When Ir(acac)3 adsorbed on B-precovered Ir(211) (2.2 B/nm²) (1.82 nm² cell, acac: acetylacetonate) is calculated with rev-vdW-DF2 (remark: this method missed its lab check on clean surfaces), the adsorption energy (negative if bound) is -2.99 eV and the change in adsorption energy from the clean surface (positive if weaker) is 0.23 eV.